r²SCAN+rVV10 predicts that Ga3AlSb4 in P-43m has an upper limit of the phonon spectrum of 324 cm^-1, a highest LO phonon frequency at Γ of 324 cm^-1, an average phonon frequency ⟨ω⟩ of 161 cm^-1, a ΘD from the first moment of the phonon DOS of 308 K, a maximum phonon gap width Δω_max of 80 cm^-1 and a zero-point energy (ZPE) of 29.9 meV atom⁻¹.
r²SCAN+U gives Fe1 O6 Ru1 Sr1 in P312, no. 149 an upper limit of the phonon spectrum of 676 cm^-1, an average phonon frequency ⟨ω⟩ of 369 cm^-1, a ΘD from the first moment of the phonon DOS of 707 K, a maximum phonon gap width Δω_max of 78 cm^-1, a zero-point energy (ZPE) of 68.6 meV atom⁻¹ and an isochoric specific heat capacity (298 K) of 0.495 kJ/(kg K).
r²SCAN+rVV10 predicts that CaFe2O4-type BaDy₂S₄ has an upper limit of the phonon spectrum of 336 cm^-1, a highest LO phonon frequency at Γ of 336 cm^-1, an average phonon frequency ⟨ω⟩ of 174 cm^-1, a ΘD from the first moment of the phonon DOS of 333 K, a maximum phonon gap width Δω_max of 8 cm^-1 and a zero-point energy (ZPE) of 32.3 meV atom⁻¹.
r²SCAN+U predicts that B7 Fe3 O14 in Cc, no. 9 has an upper limit of the phonon spectrum of 1426 cm^-1, a highest LO phonon frequency at Γ of 1426 cm^-1, an average phonon frequency ⟨ω⟩ of 629 cm^-1, a ΘD from the first moment of the phonon DOS of 1207 K, a maximum phonon gap width Δω_max of 131 cm^-1 and a zero-point energy (ZPE) of 117.0 meV atom⁻¹.
r²SCAN+U gives C4 Co3 O12 Sr1 in R3, no. 146 an upper limit of the phonon spectrum of 1597 cm^-1, a highest LO phonon frequency at Γ of 1594 cm^-1, an average phonon frequency ⟨ω⟩ of 549 cm^-1, a ΘD from the first moment of the phonon DOS of 1053 K, a maximum phonon gap width Δω_max of 295 cm^-1 and a zero-point energy (ZPE) of 102.1 meV atom⁻¹.
r2SCAN gives O10 P2 Sn5 in P1̄, no. 2 an upper limit of the phonon spectrum of 1107 cm^-1, a highest LO phonon frequency at Γ of 1107 cm^-1, an average phonon frequency ⟨ω⟩ of 383 cm^-1, a ΘD from the first moment of the phonon DOS of 735 K, a maximum phonon gap width Δω_max of 303 cm^-1 and a zero-point energy (ZPE) of 71.3 meV atom⁻¹.
r2SCAN gives petedunnite (CaZnSi2O6) in C2/c an upper limit of the phonon spectrum of 1143 cm^-1, a highest LO phonon frequency at Γ of 1124 cm^-1, an average phonon frequency ⟨ω⟩ of 457 cm^-1, a ΘD from the first moment of the phonon DOS of 877 K, a maximum phonon gap width Δω_max of 156 cm^-1 and a zero-point energy (ZPE) of 85.0 meV atom⁻¹.
r2SCAN predicts that Ba6 Cl2 O12 Pt1 Ru2 in P3̄m1, no. 164 has an upper limit of the phonon spectrum of 773 cm^-1, an average phonon frequency ⟨ω⟩ of 269 cm^-1, a ΘD from the first moment of the phonon DOS of 516 K, a maximum phonon gap width Δω_max of 29 cm^-1, a zero-point energy (ZPE) of 50.1 meV atom⁻¹ and an isochoric specific heat capacity (298 K) of 0.324 kJ/(kg K).
r²SCAN+rVV10 predicts that Bi3InSn2Se8 in C2/m has an upper limit of the phonon spectrum of 198 cm^-1, a highest LO phonon frequency at Γ of 198 cm^-1, an average phonon frequency ⟨ω⟩ of 105 cm^-1, a ΘD from the first moment of the phonon DOS of 202 K, a maximum phonon gap width Δω_max of 0 cm^-1 and a zero-point energy (ZPE) of 19.6 meV atom⁻¹.
r²SCAN+rVV10 gives RbKCd2P2 in P-3m1 an upper limit of the phonon spectrum of 320 cm^-1, a highest LO phonon frequency at Γ of 319 cm^-1, an average phonon frequency ⟨ω⟩ of 139 cm^-1, a ΘD from the first moment of the phonon DOS of 266 K, a maximum phonon gap width Δω_max of 100 cm^-1 and a zero-point energy (ZPE) of 25.8 meV atom⁻¹.
r²SCAN+rVV10 predicts that Ba6 P3 Sb1 in P2₁/m, no. 11 has an upper limit of the phonon spectrum of 250 cm^-1, a highest LO phonon frequency at Γ of 247 cm^-1, an average phonon frequency ⟨ω⟩ of 109 cm^-1, a ΘD from the first moment of the phonon DOS of 209 K, a maximum phonon gap width Δω_max of 26 cm^-1 and a zero-point energy (ZPE) of 20.3 meV atom⁻¹.
r²SCAN+U predicts that K1 Li1 Mn1 O2 in C2/m, no. 12 has an upper limit of the phonon spectrum of 630 cm^-1, a highest LO phonon frequency at Γ of 617 cm^-1, an average phonon frequency ⟨ω⟩ of 298 cm^-1, a ΘD from the first moment of the phonon DOS of 572 K, a maximum phonon gap width Δω_max of 7 cm^-1 and a zero-point energy (ZPE) of 55.5 meV atom⁻¹.
r2SCAN gives Cu1 Li1 O2 in C2/m, no. 12 an upper limit of the phonon spectrum of 727 cm^-1, a highest LO phonon frequency at Γ of 727 cm^-1, an average phonon frequency ⟨ω⟩ of 374 cm^-1, a ΘD from the first moment of the phonon DOS of 717 K, a maximum phonon gap width Δω_max of 15 cm^-1 and a zero-point energy (ZPE) of 69.5 meV atom⁻¹.
r²SCAN+rVV10 gives Ba2 Ge1 S2 Te2 in P2₁/m, no. 11 an upper limit of the phonon spectrum of 389 cm^-1, a highest LO phonon frequency at Γ of 389 cm^-1, an average phonon frequency ⟨ω⟩ of 140 cm^-1, a ΘD from the first moment of the phonon DOS of 269 K, a maximum phonon gap width Δω_max of 96 cm^-1 and a zero-point energy (ZPE) of 26.0 meV atom⁻¹.
r2SCAN gives As4 Mo5 in I4/m, no. 87 an upper limit of the phonon spectrum of 323 cm^-1, an average phonon frequency ⟨ω⟩ of 197 cm^-1, a ΘD from the first moment of the phonon DOS of 378 K, a maximum phonon gap width Δω_max of 0 cm^-1, a zero-point energy (ZPE) of 36.7 meV atom⁻¹ and an isochoric specific heat capacity (298 K) of 0.266 kJ/(kg K).
r2SCAN gives Ge1 Li1 Nd1 O4 in Pbcn, no. 60 an upper limit of the phonon spectrum of 836 cm^-1, a highest LO phonon frequency at Γ of 836 cm^-1, an average phonon frequency ⟨ω⟩ of 374 cm^-1, a ΘD from the first moment of the phonon DOS of 717 K, a maximum phonon gap width Δω_max of 125 cm^-1 and a zero-point energy (ZPE) of 69.5 meV atom⁻¹.